Crystal & Symmetry & Case & Method & Remark & Result \\
\hline
O vacancy near the interface of amorphous Al$_2$O$_3$ on single-layer MoS$_2$ & - & 2.1 Å into the amorphous Al2O3 from interface 1, total charge 0, reaction: the O vacancy + H2 → 2 H on its cations & HSE06+D3(BJ) & one path at one site in one model; may include a change elsewhere in the stack; not checked against measurements & initial-state energy, E$_{IS}$, with the lone neutral site and H$_2$ in the gas phase as the energy zero 0.25 eV; transition-state energy, E$_{TS}$, with the bare neutral site and H$_2$ in the gas phase as the energy zero 0.80 eV; energy change from the isolated neutral site and gaseous H$_2$ to the final state -0.73 eV \\
gas-phase ligand exchange TiCpCl3 + AlH3 → TiHCl3 + AlH2Cp & - & - & PBE0-D3(BJ)//ωB97X-D3(BJ) & not checked against measurements & H(products) − H(reactants) at 298 K 109.3 kJ mol⁻¹ \\
hexagonal La$_2$O$_3$ & - & hafnium–hydrogen defect pair (Hf$_\text{La}$–H$_\text{i}$), charge +2, C1 symmetry, local vibrational mode: the 2nd highest of 3 found about its light atoms, a bend or wag of H across its bond to O & DFT (r2SCAN) & - & harm. freq. 1085 cm-1; harmonic frequency with the defect's H replaced by D 779 cm-1 \\
wurtzite AlN & P63mc & C on N's site next to Li on Al's site, charge -2, spin 1/2, about C3v symmetry, nucleus: Al with 4 N at 1.83 to 1.91 Å, 4.88 Å from the atom with the most spin, mean of 3 alike & hybrid DFT (HSE06) & the isotropic part lacks core polarization & smallest-magnitude principal component of A(²⁷Al) 2.17 MHz; ²⁷Al principal hyperfine constant A$_{ii}$ (middle in magnitude) 2.41 MHz; ²⁷Al principal hyperfine constant A$_{ii}$ (largest in magnitude) 3.59 MHz \\
monoclinic HfO$_2$ & P2$_1$/c & lanthanum–hydrogen defect pair (La$_\text{Hf}$–H$_\text{i}$), energetically preferred configuration in each charge state & hybrid DFT (HSE06) & the supercell may bias an open shell's anisotropy; not checked against measurements & (+1/0) charge transition level above the VBM at -1.5% hydrostatic volume change 0.521 eV; (+1/0) charge transition level above the VBM at +1.5% hydrostatic volume change 0.515 eV; Fermi level above E$_V$ at which the stable charge state changes between +1 and 0, with -2% biaxial strain in the (001) plane 0.655 eV; Fermi level above E$_V$ at which the stable charge state changes between +1 and 0, with +2% biaxial strain in the (001) plane 0.417 eV; (+1/0) charge transition level above the VBM at -1% strain under uniaxial stress along [100] 0.582 eV; (+1/0) charge transition level above the VBM at +1% strain under uniaxial stress along [100] 0.439 eV \\
single-layer WS$_2$ nanosheet & - & one impact of a neutral 15 eV Ar atom, normal incidence, aimed at a point 0.1 Å from the middle of the widest gap between the top atoms, trajectory passing 1.73 Å and 1.87 Å from two topmost S atoms, slab at 0 K, at peak force on the projectile & DFT (r2SCAN) & not checked against measurements; one trajectory, not a mean & P.E. w.r.t. the resting slab and a non-interacting projectile 8.64 eV \\
TiO$_2$ (anatase, 16 f.u.) with Ti partially replaced by 1 Y and 1 V & - & space group P1, lowest-energy configuration sampled, fully relaxed at zero pressure, a ≤ b in the parent anatase frame, single domain, strain held fixed, 0 K & DFT-LDA & the same calculation in r2SCAN+rVV10 missed its lab check; a very soft mode makes the permittivity uncertain along one axis; the cell is polar, so this may be a frozen ferroelectric's response & mean static relative permittivity 64.4; static dielectric tensor component ε$_{aa}$ 42.2; static ε$_r$ along b 124; c-axis static dielectric constant 27.5 \\
otherwise clean GaP(110) & - & reaction CH3* + H* → CH4(g) (recombinative desorption) at two top atoms that face each other across a trough (Ga-CH3 and P-H), 1.25 nm² cell & r²SCAN+rVV10 & its k-points omit Γ, so the gap may be too wide & vacuum-referenced LUMO level of the slab after the step and desorption of any gaseous product -3.92 eV \\
H_i defect in amorphous In-Ga-Sn-Zn oxide (In:Ga:Sn:Zn = 2:1:1:2) & - & mean value from 3 sites, O(hydroxyl) cation environment 2 × In + 1 × Zn & hybrid DFT (HSE06) & a learned potential made the glass; not checked against measurements & lowest single-hop oxygen-to-oxygen proton migration barrier, charge +1 0.68 eV \\
antiparallel bilayer of GaSe-type AlTe sliding from AbbA BaaB to AbbA CbbC stacking & - & stacking listed bottom to top, anions in uppercase & optB86b-vdW & not checked against measurements & lattice constant (fixed at the monolayer value) 4.080 Å \\
gas-phase abstraction Rh(EtCp)(cod) + H → Rh(cyclo[C(CHCH3)CHCHCHCH])(cod) + H2 & - & cod: 1,5-cyclooctadiene & ωB97X-D3(BJ) & - & new H-H bond length (product 2) 0.76 Å; Mayer bond index for the second product's new H-H bond 1.00 \\
Al diffusion in the Σ9 symmetric tilt grain boundary of fcc Rh with (221) boundary plane and [1$\bar{1}$0] tilt axis & - & - & DFT (r2SCAN) & this method missed its lab check & relative stability of substitutional Al (energy above the lowest-energy Al state there) 0.00 eV; relative energy of the substitutional Al–vacancy pair on Rh sites, referenced to the most stable Al state there 1.28 eV; energy of the Al interstitial/interstitialcy relative to the lowest-energy Al configuration there 0.92 eV \\